{"compound": "hafnia (HfO2)", "space_group": "Pca21, #29", "system": "magnesium substituting for hafnium (Mg_Hf), q = -1, S = 1/2, approximately C1 symmetry", "method": "HSE06", "remark": "this charge is never the stable one; the electron may be partly the host's own", "sum of Hf atomic spin populations [electrons]": -0.03, "sum of Mg atomic spin populations [electrons]": -0.01, "sum of O atomic spin populations [electrons]": 1.03}
{"compound": "zircon-type hafnium orthosilicate", "system": "complex formed by the silicon vacancy and titanium substituting for hafnium (V_Si–Ti_Hf), q = -3, S = 1/2, approximate Cs symmetry", "method": "PBEsol on HSE06 geometries", "sum of Hf atomic spin populations [electrons]": 0.00, "sum of O atomic spin populations [electrons]": 0.99, "sum of Si atomic spin populations [electrons]": 0.01, "sum of Ti atomic spin populations [electrons]": 0.00}
{"compound": "HZO (HfZrO4)", "space_group": "Pc, #7", "system": "complex formed by tungsten substituting for hafnium and silicon substituting for hafnium (W_Hf–Si_Hf), polar orthorhombic, layer-by-layer Hf/Zr ordering on (001), defect charge -1, total spin 3/2, defect point group ≈ C1", "method": "DD-PBE0 on HSE06 geometries", "sum of Hf atomic spin populations [electrons]": 0.04, "sum of O atomic spin populations [electrons]": 0.65, "sum of Si atomic spin populations [electrons]": 0.00, "sum of W atomic spin populations [electrons]": 2.17, "sum of Zr atomic spin populations [electrons]": 0.14}